Computed values

Q: What does r2SCAN+U give for quadruple perovskite LaMn₃Cr₄O₁₂?
A: The ω_max is 692 cm⁻¹, the highest LO phonon frequency at Γ is 678 cm⁻¹, the mean vibrational frequency is 390 cm⁻¹, the first-moment Debye temperature is 748 K, the maximum phonon gap width Δω_max is 30 cm⁻¹ and the zero-point energy (ZPE) is 72.6 meV atom⁻¹.

Q: What does DFT (r2SCAN) give for LaGa2Al2 (I4/mmm)?
A: The ω_max is 284 cm⁻¹, the mean vibrational frequency is 169 cm⁻¹, the first-moment Debye temperature is 325 K, the maximum phonon gap width Δω_max is 0 cm⁻¹, the zero-point energy (ZPE) is 31.5 meV atom⁻¹ and the specific heat capacity at constant volume cV (T = 298 K) is 0.352 J/g·K.

Q: What does DFT (r2SCAN) give for Rb₃BiO₃ (P2₁3)?
A: The ω_max is 609 cm⁻¹, the highest LO phonon frequency at Γ is 609 cm⁻¹, the mean vibrational frequency is 185 cm⁻¹, the first-moment Debye temperature is 355 K, the maximum phonon gap width Δω_max is 217 cm⁻¹ and the zero-point energy (ZPE) is 34.4 meV atom⁻¹.

Task: estimate the r2SCAN+U result for VP₂O₇ (Fdd2).
Answer: ω_max 1362 cm⁻¹, highest LO phonon frequency at Γ 1360 cm⁻¹, mean vibrational frequency 533 cm⁻¹, first-moment Debye temperature 1023 K, maximum phonon gap width Δω_max 101 cm⁻¹ and zero-point energy (ZPE) 99.1 meV atom⁻¹

Q: What does r2SCAN+rVV10 give for PdGeS₃ (C2/m)?
A: The ω_max is 431 cm⁻¹, the mean vibrational frequency is 236 cm⁻¹, the first-moment Debye temperature is 453 K, the maximum phonon gap width Δω_max is 54 cm⁻¹, the zero-point energy (ZPE) is 43.9 meV atom⁻¹ and the specific heat capacity at constant volume cV (T = 298 K) is 0.398 J/g·K.

Task: estimate the DFT (r2SCAN) result for Na4Li5(BO3)3 (C2/c).
Answer: ω_max 1368 cm⁻¹, highest LO phonon frequency at Γ 1368 cm⁻¹, mean vibrational frequency 469 cm⁻¹, first-moment Debye temperature 899 K, maximum phonon gap width Δω_max 229 cm⁻¹ and zero-point energy (ZPE) 87.1 meV atom⁻¹

Q: What does DFT (r2SCAN) give for Tl₂Ti(IO₃)₆ (R3̄)?
A: The ω_max is 848 cm⁻¹, the mean vibrational frequency is 321 cm⁻¹, the first-moment Debye temperature is 616 K, the maximum phonon gap width Δω_max is 126 cm⁻¹, the zero-point energy (ZPE) is 59.8 meV atom⁻¹ and the specific heat capacity at constant volume cV (T = 298 K) is 0.352 J/g·K.

Task: estimate the DFT (r2SCAN) result for BaBiSbO6 (P-31c).
Answer: ω_max 645 cm⁻¹, mean vibrational frequency 336 cm⁻¹, first-moment Debye temperature 644 K, maximum phonon gap width Δω_max 95 cm⁻¹, zero-point energy (ZPE) 62.4 meV atom⁻¹ and specific heat capacity at constant volume cV (T = 298 K) 0.309 J/g·K

Q: What does DFT (r2SCAN) give for Cu₂HgGeSe₃S (Cm) (remark: may be too low, without LO-TO splitting)?
A: The ω_max is 342 cm⁻¹.

Task: estimate the r2SCAN+rVV10 result for Na₂Al₂TeS₃ (C2).
Answer: ω_max 508 cm⁻¹, highest LO phonon frequency at Γ 508 cm⁻¹, mean vibrational frequency 218 cm⁻¹, first-moment Debye temperature 417 K, maximum phonon gap width Δω_max 37 cm⁻¹ and zero-point energy (ZPE) 40.5 meV atom⁻¹

Q: What does DFT (r2SCAN) give for AlSiO₃ (P3̄1m)?
A: The ω_max is 997 cm⁻¹, the highest LO phonon frequency at Γ is 997 cm⁻¹, the mean vibrational frequency is 520 cm⁻¹, the first-moment Debye temperature is 998 K, the maximum phonon gap width Δω_max is 67 cm⁻¹ and the zero-point energy (ZPE) is 96.8 meV atom⁻¹.

Task: estimate the DFT (r2SCAN) result for Ag₂BiZnF₈ (P2/m) (remark: has imaginary modes; may be too low, without LO-TO splitting).
Answer: ω_max 425 cm⁻¹

Q: What does r2SCAN+U+rVV10 give for Cs2NiO2 (I4/mmm)?
A: The ω_max is 886 cm⁻¹, the highest LO phonon frequency at Γ is 886 cm⁻¹, the mean vibrational frequency is 199 cm⁻¹, the first-moment Debye temperature is 383 K, the maximum phonon gap width Δω_max is 453 cm⁻¹ and the zero-point energy (ZPE) is 37.1 meV atom⁻¹.

Task: estimate the DFT (r2SCAN) result for Co5Ga3 (Cmmm).
Answer: ω_max 292 cm⁻¹, mean vibrational frequency 196 cm⁻¹, first-moment Debye temperature 376 K, maximum phonon gap width Δω_max 0 cm⁻¹, zero-point energy (ZPE) 36.4 meV atom⁻¹ and specific heat capacity at constant volume cV (T = 298 K) 0.366 J/g·K

Task: estimate the r2SCAN+U result for ZnScMo₃O₈ (Cc).
Answer: ω_max 741 cm⁻¹, highest LO phonon frequency at Γ 740 cm⁻¹, mean vibrational frequency 361 cm⁻¹, first-moment Debye temperature 693 K, maximum phonon gap width Δω_max 0 cm⁻¹ and zero-point energy (ZPE) 67.2 meV atom⁻¹

Task: estimate the DFT (r2SCAN) result for LaNb(PO4)2(SO4) (Cc).
Answer: ω_max 1307 cm⁻¹, highest LO phonon frequency at Γ 1307 cm⁻¹, mean vibrational frequency 487 cm⁻¹, first-moment Debye temperature 934 K, maximum phonon gap width Δω_max 151 cm⁻¹ and zero-point energy (ZPE) 90.5 meV atom⁻¹